Computed values

With r2SCAN, we obtain for a Ni interstitial (Ni_i) in glassy Nb28.57O71.43 (arithmetic mean over sites) (remark: the same calculation in HSE06 failed its lab check; a learned potential made the glass) a transition level ε(4+/3+) measured from the VBM of 0.44 eV.